Simulation summary

Q: What does r2SCAN molecular dynamics give for one impact of a neutral 5 eV H atom on pristine (100) facet of MgO (incident along the normal, on a line that passes 1.09 Å from O at the top and 1.11 Å from Mg at the top, slab at 0 K) (remark: the total energy wasn't well conserved; one trajectory, not a mean)?
A: The energy of the most energetic Mg recoil in the target is 0.65 eV and the energy of the most energetic O recoil in the target is 0.40 eV.